Computed values

amorphous oxide of Ga and Zn in the atomic ratio 5:1, Ga atom (bonded to 5 O; to 4 O without the defect; 2.53 Å from the defect) at interstitial H (charge -1; as a hydroxyl; nearest metals Ga at 2.5 Å, Zn at 2.6 Å, Ga at 2.7 Å, Zn at 2.8 Å and Ga at 3.0 Å) by LAK on r2SCAN geometries (remark: such values missed their lab check; a learned potential made the glass; metals trap two of the electrons) -> quadrupole coupling C_Q of ⁷¹Ga 11.7 MHz
amorphous oxide of Ga and Zn in the atomic ratio 2:1, Ga atom (bonded to 4 O; 3.64 Å from the defect) at an O vacancy holding two H (charge 0; as two H on metals; the missing O was bonded to 3 Ga; nearest metals Ga at 1.8 Å, Ga at 2.1 Å, Ga at 2.2 Å, Zn at 3.4 Å and Ga at 3.5 Å) by DFT-r2SCAN (remark: such values missed their lab check; a learned potential made the glass; the sign means little, as η is near 1) -> quadrupole coupling C_Q of ⁷¹Ga 20.1 MHz, field-gradient asymmetry η 0.91